First-principles data

Y substituting for Ca (Y_Ca) in tetragonal Ca2LaAgF8 (space group I4/mmm, no. 139) (sublattice concentration 1/4) was studied in PBEsol, where its substitution energy equals 0.87 eV.
Within r2SCAN+rVV10, hexagonal Ni6Zn2Ge (space group P-62m, no. 189) is found to have a theoretical band-gap energy of 0.00 eV.
Within PBEsol, a (110)-oriented surface of tetragonal NbRu5Al4 (space group P4/mmm, no. 123) (8.6 Å slab) is found to have a workfunction of 4.76 eV.
tetragonal Pb3O4 (space group P4_2/mbc, no. 135) was studied in PBE0-1/3+SOC, where its theoretical widest DOS gap near the Fermi level EF equals 3.385 eV and its theoretical E_gap (HOMO-LUMO) equals 3.385 eV. Measurements on it find a band gap of 2.1 eV (diffuse reflectance spectroscopy).
Within AM05, Cl substituting for O (Cl_O) in tetragonal SrLu2O4 (space group I4_1/amd, no. 141) (sublattice concentration 1/16) (remark: doubtful: it includes the strain energy of another functional's geometry) is found to have a substitution energy of 3.79 eV.
Within r²SCAN, Sb substituting for Nb (Sb_Nb) (site 2 of 2) in trigonal HfNb2V3N6 (space group P3m1, no. 156) (sublattice concentration 1/8) is found to have an a-axis lattice constant of 2.910 Å, a lattice parameter c of 16.18 Å, an average nearest-neighbor distance at the 6-coordinate dopant site of 2.313 Å and a change in average atomic volume of 1.197 %.
Within HLE17, monoclinic TaNb3Ti2C6 (space group C2/m, no. 12) is found to have an average DOS within approximately ±0.4 eV of the Fermi level of 0.370 states/eV per atom.
Within PBEsol, PdNi4 (space group I4/mmm) is found to have a volume per atom of 11.3 Å^3/atom.
Within LDA, Zn substituting for Co (Zn_Co) in tetragonal Co2Al3 (space group I4/mmm, no. 139) (sublattice concentration 1/10) is found to have an average DOS within approximately ±0.4 eV of the Fermi level of 0.456 states/eV per atom, a near-EF spin polarization of -9.16 %, a M_tot per cell of 3.918 μ_B and a largest single-site spin moment (m_max) of 0.607 μ_B.
monoclinic CaAlGeO4F (space group C2/c, no. 15) was studied in PBEsol, where its effective mass of electrons equals 0.43 m0.
A (110)-oriented surface of monoclinic SrPt2In2 (space group C2/m, no. 12) (12.1 Å slab) was studied in WC, where its workfunction equals 4.18 eV.
Within PBEsol, Sn substituting for As (Sn_As) in monoclinic CsZnAs (space group C2/m, no. 12) (sublattice concentration 1/12) is found to have a substitution energy of 1.32 eV.
Within SevenNet-l3i5 (machine-learned potential), neutral antisite Ir on the In sublattice (Ir_In) in hexagonal IrZnIn2 (space group P6_3/mmc, no. 194) (32-atom supercell, referenced to the pure elements) is found to have an energy of formation of -0.28 eV.
Within LDA+U, tetragonal GdZnAsO (space group P4/nmm, no. 129) is found to have a largest single-site spin moment (m_max) of 6.863 μ_B.
Within SevenNet-0 (machine-learned potential), monoclinic Na2TiNi2S4 (space group C2/m, no. 12) is found to have a bulk elastic modulus of 48 GPa.
Within HSE06, As substituting for P (As_P) in orthorhombic KPO2F2 (space group Pnma, no. 62) (sublattice concentration 1/4) is found to have an a-axis lattice constant of 8.152 Å, a lattice constant b of 6.278 Å, a lattice parameter c of 7.907 Å, an average nearest-neighbor distance at the 4-coordinate dopant site of 1.672 Å and a change in average atomic volume of 2.441 %.